| formula | space group | case | functional | theoretical energy gap [eV] |
|---|---|---|---|---|
| HPbOI | C2/m, monoclinic | nanosheet, thickness 1 layer | r²SCAN+rVV10 | 3.03 |